Crystal  Space group  System  Method  Remark  Result
MgRuCoSi  F-43m  (110) surface, 8.2 Å film  r2SCAN+rVV10  doubtful: it includes the strain energy of another functional's geometry  surface energy 2.2 J/m²
YInI6  -  sheet  HSE12s  -  calculated largest spacing between adjacent energy levels near the Fermi level 2.778 eV; calculated ε(lowest unoccupied) − ε(highest occupied) 2.778 eV
AlIn2Sb3  Imm2, #44  -  PET-OMAD-S (machine-learned potential)  -  mixing energy relative to InSb and AlSb in the Cmcm structure 20.82 meV per atom
Cu12AlAg3  Immm  -  DFT-r2SCAN  -  density ρ 9.043 g/cm³; average distance from each atom to its closest neighbor 2.581 angstrom; length of lattice vector a 5.242 angstrom; b 7.385 angstrom; c 10.56 angstrom; average bond length from Al to its 12 closest atoms 2.584 angstrom